DFT results

We ran HSE06 on Sr2RuSnO6 [I4/m] (remark: not the ground state) and found that its max. atomic spin moment ms is 1.211 μ_B. When the Ti₂TaWN₂(110) surface [P4mm, tetragonal] (d_slab = 6.5 Å) is calculated with PBE, the computed band gap is 0.00 eV. When a neutral V_{W} center in WO₃ [P4̄2₁m, tetragonal] (periodic cell with 32 atoms) is calculated with LDA, the average outward movement of the atoms coordinating the defect site is -0.352 angstrom and the largest displacement of a host atom is 2.333 angstrom. When CeFe₂Si₂ [I4/mmm, tetragonal] is calculated with LDA, the formation energy is -0.75 eV/atom. When a neutral V_{Zr} center (next to 4 C and 2 O) in Zr₂CO [P4/mmm, tetragonal] (periodic cell with 32 atoms) is calculated with PBEsol, the average DOS within approximately ±0.4 eV of the Fermi level is 0.326 states/eV per atom. When InGaAl2O6 [Cm] is calculated with HSE06+D4, the computed width of the largest electronic gap close to EF is 4.669 eV and the computed occupied-unoccupied gap is 4.669 eV. When the TlInP₂(112̄0) surface [R3m, rhombohedral] (d_slab = 10.7 Å) is calculated with r2SCAN+SOC (remark: doubtful: it includes the strain energy of another functional's geometry), the surface energy γ is 0.60 J m⁻². We ran PBE on the HfSiTe₄(110) surface [Cmc2₁, orthorhombic] (d_slab = 3.8 Å) and found that its ionisation energy is 5.08 eV. When the NiPdSi(110) surface [F4̄3m, cubic] (d_slab = 3.9 Å) is calculated with PBEsol, the average DOS within approximately ±0.2 eV of the Fermi level is 0.475 states/eV per atom. When a Cl_{S} center (next to 3 Cd and 1 Zn) in CdZnSSe [P3m1, trigonal] (1 in every 8 substituted) is calculated with PBE, the unit-cell edge length a is 4.126 angstrom, the lattice parameter c is 13.72 angstrom, the doped-site bond distance d_avg, averaged over the 4 nearest neighbours is 2.726 angstrom and the volume change per atom is 1.877 %. We ran HSEsol on Tl2Ga2Se2TeS [Fmm2] (remark: doubtful: it includes the strain energy of another functional's geometry) and found that its ΔH_mix relative to TlGaSeTe (Fmmm) and TlGaSeS (Fmmm) is 8.656 meV/atom. When a neutral V_{Mo} center (site 4 of 4) in Nb₃Mo₅N₈ [Pmm2, orthorhombic] (periodic cell with 32 atoms) is calculated with PBE, the average DOS within approximately ±0.4 eV of the Fermi level is 0.394 states/eV per atom. When a freestanding sheet of InGaSe₂ [P6₃mc, hexagonal] (number of layers: 2) is calculated with optB88-vdW (remark: doubtful), the ionisation energy is 5.98 eV. When the GaAl₃O₆(112̄0) surface [R3̄, rhombohedral] (d_slab = 9.8 Å) is calculated with r2SCAN, the mean NN distance is 1.799 angstrom, the film thickness (nucleus to nucleus) is 9.392 angstrom and the shortest interatomic distance is 1.690 angstrom. When the AgAuTe(100) surface [Cmcm, orthorhombic] (d_slab = 8.8 Å) is calculated with PET-OMat-S (machine-learned potential), the surface energy γ is -0.12 J m⁻². When the (10-10) surface of NaLi2H3 [P-3m1] (5.3 Å film) is calculated with HSE06@PBE, the EA is 1.84 eV.